Simulation summary

KOsF6 (R-3), (01-12) surface
functional: DFT (r2SCAN)
E_surf: 0.16 J m-2